First-principles data

1. Cr2P2O7 (C2/m): r²SCAN+U maximum local magnetic moment 3.12 Bohr magnetons, magnetisation μ$_{0M}$ 0.00 T, energetic preference for ferromagnetism over the lowest-lying alternative ordering -7 meV per magnetic atom
2. LiMnMoO4F (Cc): a test of r²SCAN's magnetic order (no splitting calculated) (remark: not an altermagnet) average altermagnetic splitting ⟨ΔE⟩ from HSE06 0.000 eV
3. Fe$_{13}$Pt$_3$ (Amm2, #38): DFT-r2SCAN modulus of rigidity 64 GPa, Young's modulus E 173 GPa
4. Ni$_2$TiSiO$_6$ (P-1, #2): r²SCAN+U atomic volume 10.0 Å^3/atom